Simulation summary

Crystal & Space group & Functional & Result \\
\hline
FeCrF₆ & R3̄ & hybrid DFT (HSE06) & volume 12.9 Å³/atom \\
VO₂F & Cmcm & r2SCAN+rVV10 & lowest optical vibration at Γ 47 cm⁻¹; highest vibration at Γ, with the longitudinal shift 1137 cm⁻¹ \\
Ba₂LuNbO₆ & Fm3̄m & G0W0 from r2SCAN & least direct gap by G0W0 from r2SCAN 4.91 eV; excess of the least direct gap over the band gap by G0W0 from r2SCAN 0.00 eV \\
TlSbTeSe & Cm & r2SCAN+rVV10 & volume 31.5 Å³/atom \\
La₂Y₂N₂S₃ & C2/m & DFT-PBE & energy of formation -1.94 eV/atom \\
Sc₄Fe₅Co₃ & P2 & DFT-PBE & largest atomic moment 2.14 μB; magnetisation 0.82 T; size of the spin polarisation at Fermi level 28 %; lead of parallel spins over the best other order 115 meV per magnetic atom \\
PbCu₅O₆ & Imma & DFT (r2SCAN) & largest atomic moment 0.57 μB; magnetisation 0.00 T; lead of parallel spins over the best other order -55 meV per magnetic atom \\
K₂AgCuF₆ & R3 & DFT (r2SCAN) & energy of formation -2.17 eV/atom \\